Simulation summary

Formula & Theory & Remark & ΔE of dissociation at 0 K [eV] \\
\hline
TiClI⁻(g) → TiCl(g) + I⁻(g) & ωB97M-V//ωB97X-D3(BJ) & not checked against measurements; a ground state's spin is unsure & 2.05 \\
Hf(NH2)3 + NH2⁺ product channel in the gas-phase dissociation of Hf(NH2)4⁺ & ωB97M-V//ωB97X-D3(BJ) & not checked against measurements & 7.42 \\